crystal & symmetry & case & functional & remark & me* [m₀] \\
\hline
C3H3BrN2O3 & #11 & (001) in-plane biaxial strain of -1% & r²SCAN+D3(BJ) & - & 4.20 \\
C7H5IO2 & #4 & 1.5 GPa & rMGGAC & - & 3.73 \\
Ge1 Pb4 S5 & #79 & - & LDA & - & 0.31 \\
2H-WSe2 & P63/mmc & +3.38% shear strain between [1-100] and [11-20] & LDA & doubtful & 0.44 \\
Ni2FeTaO6 & R3 & - & OFR2 & doubtful & 3.65 \\
Ag2HfSO6 & Fm-3m & - & HSE06 & - & 0.34 \\
wolframite indium tantalate & - & (010) in-plane biaxial strain of +1% & r2SCAN & - & 1.05 \\
strontium peroxide & #139 & 3 GPa & HSE06 & - & 0.57 \\
Al3 As4 B2 Sb1 & #44 & - & LAK & doubtful & 0.21 \\
SbCl5 & P21/c & - & HISS & - & 1.15 \\
Br4 Cd1 Na2 & #65 & uniaxial ε_[001] = -2.25%, ε⊥ = 0 & LDA & - & 0.31 \\
Ca1 Cd3 Se2 Te2 & #156 & - & PBEsol & - & 0.11 \\